First-principles data

| compound | system | functional | remark | initial-state In 1s binding-energy shift (relative to its element's mean in the defect-free film) [eV] | initial-state In 1s binding-energy shift (relative to the same atom without the defect) [eV] |
|---|---|---|---|---|---|
| amorphous oxide of In and Ga in the atomic ratio 3:1 | In atom (bonded to 6 O; 3.93 Å from the defect) at an O vacancy (charge +2; the missing O was bonded to 1 In and 2 Ga; nearest metals Ga at 2.1 Å, In at 2.3 Å, Ga at 2.8 Å, In at 3.4 Å and Ga at 3.4 Å) | r2SCAN meta-GGA | not checked against measurements; a learned potential made the glass; includes a lasting rearrangement of the glass; without the cell's charged background, about 0.2 eV higher per unit of positive charge; with the core hole its sign may differ | 0.23 | 0.03 |
| In-Ga-Zn oxide (amorphous, 3:1:2 metal atomic ratio) | In atom (bonded to 5 O; 2.72 Å from the defect) at interstitial H (charge +1; as a hydroxyl; nearest metals In at 2.6 Å, In at 2.6 Å, In at 2.7 Å, Ga at 2.8 Å and Ga at 2.9 Å) | r2SCAN meta-GGA | not checked against measurements; a learned potential made the glass; without the cell's charged background, about 0.2 eV higher per unit of positive charge; with the core hole its sign may differ | 0.25 | 0.22 |
| low-density a-InGaZnO4 model with ρ = 5.53 g·cm⁻³ | In atom (bonded to 5 O; to 6 O without the defect; 2.58 Å from the defect) at an O vacancy holding one H (charge -1; as H on metal; the missing O was bonded to 2 In, 1 Ga and 1 Zn; nearest metals Zn at 1.9 Å, Ga at 2.0 Å, In at 2.6 Å, In at 2.8 Å and Ga at 3.2 Å) | r2SCAN meta-GGA | not checked against measurements; a learned potential made the glass; metals trap two of the electrons, and in HSE06 such forms are almost never as stable as charge +1; without the cell's charged background, about 0.2 eV higher per unit of positive charge; with the core hole its sign may differ | 0.41 | 0.23 |
| In-Ga-Zn oxide (amorphous, 3:1:1 metal atomic ratio) | In atom (bonded to 5 O; to 6 O without the defect; 2.84 Å from the defect) at interstitial H (charge -1; as a hydroxyl; nearest metals Zn at 2.5 Å, Ga at 2.5 Å, Zn at 2.5 Å, In at 2.6 Å and In at 2.8 Å) | r2SCAN meta-GGA | not checked against measurements; a learned potential made the glass; it may ionize in a larger cell; metals trap two of the electrons, and in HSE06 such forms are almost never as stable as charge +1; includes a lasting rearrangement of the glass; without the cell's charged background, about 0.2 eV higher per unit of positive charge; with the core hole its sign may differ | 0.33 | 0.26 |